1. Cu2InGaO4 (P2/m), at the lattice parameters of Cu2InAlO4: DFT (PBEsol) (remark: doubtful) static dielectric constant κ 9.4
2. HfZrO4 (hafnium zirconate) (P-4m2): SevenNet-0+D3(BJ) (machine-learned potential) (remark: without LO-TO splitting) highest optical phonon frequency at Γ 640 1/cm
3. four-layer hexagonal barium ruthenium trioxide, biaxial ε∥ = +3%, (0001) plane: DFT (PBE) (remark: doubtful) density of electronic states g(E) within roughly 0.4 eV on either side of the Fermi level 0.669 states/eV per atom
4. In3Ga4P2As5 (R3m): PET-OMAD-S (machine-learned potential) heat of formation -0.25 eV per atom
5. rutile-type zirconium oxide, biaxial ε∥ = -0.5%, (001) plane: DFT (PBEsol) lowest optical-branch frequency at the BZ center (negative for an imaginary mode) 104.8 1/cm, ⟨ε∞⟩ 5.159, directionally averaged long-wavelength refractive index 2.271, birefringence Δn (ne − no) 0.137 [experiment: unstrained ZrO2 (baddeleyite, P21/c): size of the birefringence = 0.07 (single crystal, at 589 nm); unstrained ZrO2 (phase not stated): electronic permittivity = 4.8 (from refractive index squared), refractive index = 2.19]
6. InAlO3 (P63/mmc), biaxial ε∥ = -1%, (10-10) plane: DFT (PBE) (remark: doubtful) hole effective mass (harmonic mean over directions) 1.474 m_0
7. PdNiGe2 (Pmc21), at the lattice parameters of PdNiSi2: DFT (PBEsol) density of electronic states g(E) within roughly 0.2 eV on either side of the Fermi level 0.256 states/eV per atom
8. zinc blende magnesium monosulfide: MACE-MPA-0 (machine-learned potential) bulk modulus B0 57 GPa [experiment: MgS (Fm-3m): bulk modulus = 78.9 GPa]
9. CuZn (R-3m), biaxial ε∥ = +1.5%, (0001) plane: DFT (r2SCAN) density of electronic states g(E) within roughly 0.2 eV on either side of the Fermi level 0.264 states/eV per atom
10. HfVAlC (P3m1), ordered P3m1 structure with 50% unlike-atom pairs: optB88-vdW (remark: doubtful: it includes the strain energy of another functional's geometry) E − E(P-3m1 order, 0% unlike pairs) 2.390 meV per atom
11. Cr2PtO5 (Cmcm): PBE+U theoretical Eg sampled on the k-grid (possibly larger than the full-zone gap, set to 0 when less than 0.1 eV) 0.28 eV
12. Ti2N2O (Cc), -3.6% biaxial strain in the (001) plane, other dimensions held: DFT (PBE) energy relative to the unstrained structure 52.06 meV per atom, average in-plane stress (tensile positive) -23.27 GPa
13. Fe2Co3Ni (P3m1), biaxial ε∥ = +1.5%, (11-20) plane: EAM (force field) V/N 11.5 Å³/atom
14. SnGeO4 (P321), at 2 GPa: DFT (r2SCAN) ΔV/V -5.157 %
15. NiMn2SnO6 (R3), biaxial ε∥ = +3%, (0001) plane: HSE03 theoretical band-gap energy 0.59 eV
16. NaMgBi (P4/nmm): AM05 c44 9.17 GPa, Poisson's ratio νH in the Hill approximation 0.268, aggregate compressional wave velocity VP 2.907 km/s, polycrystalline transverse sound velocity 1.635 km/s, θD from elastic constants 176.4 K